DFT results

DFT-r2SCAN gives Li interstitial in a-MgAl<sub>2</sub>O<sub>4</sub> (charge q = +1, average of all cells) (remark: a learned potential made the glass) a q<sub>Bader</sub>(Li) at the starting point of migration of 0.90 e, a total magnetisation at the starting point of the migration path of 0 μ_B, a Li nearest-neighbor distance before migration of 1.94 angstrom and a distortion energy of the amorphous matrix in the initial state of migration of 0.72 eV.
DFT-r2SCAN gives Li<sub>Zn</sub>–Si<sub>Ga</sub> in InGaZnO<sub>4</sub> (P2/m) (Ga and Zn ordered in rows, charge 0, atom: Li with 5 O at 1.95 to 2.41 Å, part of the defect) a Li Bader charge q (ground state) of 0.87 e.
DFT-r2SCAN gives Li<sub>i</sub> diffusion in TiTaN<sub>2</sub> (I4<sub>1</sub>/amd) (alloy with an ordered atomic arrangement) a Bader charge of Li in the lowest-energy configuration of 0.79 e, a magnetic moment of the lithium atom in the minimum-energy configuration of 0.0 μ_B, a ground-state relaxation volume of 9.9 Å3, a shortest Li-N distance in the lowest-energy state of 1.79 angstrom, a shortest Li-Ti distance in the lowest-energy state of 2.14 angstrom and a shortest Li-Ta distance in the lowest-energy state of 2.24 angstrom.
DFT-r2SCAN gives densified a-SiO<sub>2</sub> with one extra Li atom (in the +1 charge state, mean over the most stable site of each cell) (remark: the glass is a bond-switching model) a net Bader charge of Li of 0.91 e and a total magnetization of 0 μ_B.